Simulation summary

chalcopyrite AgAlSe2 (I-42d) by r2SCAN+D4 → density 5.00 g/cm³, energy above competing phases -44 meV/atom; vs observed: density 5.07 g/cm³ (chalcopyrite, X-ray)
RbAgO₂ (Cmcm) by r²SCAN → density 4.42 g/cm³, energy above competing phases -38 meV/atom, cohesive energy 3.08 eV/atom
EuNi₅P₃ (Cmcm) by GGA-PBE → density 7.37 g/cm³, cohesive energy 4.79 eV/atom, states at Fermi level 0.62 per eV per atom
Ca₄LaMg₄In (P4/mmm) by GGA-PBE → density 2.76 g/cm³, energy above competing phases 32 meV/atom, cohesive energy 2.19 eV/atom, states at Fermi level 0.81 per eV per atom
CsCoO₂ (P2₁2₁2₁) by r2SCAN+rVV10 → density 5.31 g/cm³, energy above competing phases 20 meV/atom, cohesive energy 4.34 eV/atom
CsAg₃S₂ (P3̄m1) by r2SCAN+rVV10 → density 4.97 g/cm³, energy above competing phases 21 meV/atom, cohesive energy 3.23 eV/atom
RbCrH₂O (Ama2) by r²SCAN → density 3.43 g/cm³, energy above competing phases 72 meV/atom, cohesive energy 3.28 eV/atom
BiCrO₃ (I4̄2d) by PBE+U → density 7.89 g/cm³, states at Fermi level 0.48 per eV per atom; vs observed: BiCrO3 (perovskite, C2/c): density 8.715 g/cm³ (from unit-cell volume)